## Zr4AlN3 (space group P6_3/mmc, no. 194)
DFT (PBE) results
ΔEf: -1.45 eV per atom

## Mg3Zn5Te8 (space group Pm, no. 6)
r2SCAN meta-GGA results
ΔEf: -0.74 eV per atom

## Ba2ZrTiO6 (space group P4/mmm), started as P4/mmm
DFT (PBEsol) results
remark: doubtful: it includes the strain energy of another functional's geometry
ΔEf: -3.29 eV per atom

## Zr3Si3N8 (space group P-6)
PET-MAD-S 1.6+D3(BJ) (machine-learned potential) results
ΔEf: -1.33 eV per atom

## Sc2Sb2SeTe5 (space group Pm, no. 6)
MACE-MPA-0 (machine-learned potential) results
remark: doubtful: it includes the strain energy of another functional's geometry
ΔEf: -0.73 eV per atom

## K2NiF4-type Cs2AgF4 (space group I4/mmm, no. 139)
MS2 results
remark: doubtful: it includes the strain energy of another functional's geometry
ΔEf: -2.08 eV per atom

## ZrTiGe2Si2 (space group C2, no. 5)
MACE-MPA-0 (machine-learned potential) results
ΔEf: -0.45 eV per atom

## Zr3NbMo2N6 (space group Cm, no. 8)
DFT (PBEsol) results
ΔEf: -1.21 eV per atom

## Sn4GeSiO8 (space group P3m1, no. 156)
SevenNet-l3i5 (machine-learned potential) results
ΔEf: -1.43 eV per atom

## Cr2OSe (space group P-4m2, no. 115)
r2SCAN meta-GGA results
remark: not the ground state; doubtful: it includes the strain energy of another functional's geometry
ΔEf: -0.85 eV per atom

## GaB3As4 (space group P3m1, no. 156)
MACE-MPA-0 (machine-learned potential) results
ΔEf: 0.07 eV per atom

## beta-InGaO3
DFT (PBE) results
ΔEf: -1.61 eV per atom

## Ge2SiN4 (space group Pm, no. 6)
DFT (PBEsol) results
remark: doubtful
ΔEf: -0.55 eV per atom

## PdS2 (space group P63/mmc)
PBE+D3(BJ) results
ΔEf: 0.01 eV per atom
measured: PdS2 (Pbca): formation enthalpy -18.7 kcal/mol (298 K)

## Pb2CGe (space group P3m1, no. 156)
DFT (PBE) results
ΔEf: 1.00 eV per atom

## In3GaO6 (space group R3, no. 146)
SevenNet-0 (machine-learned potential) results
ΔEf: -1.64 eV per atom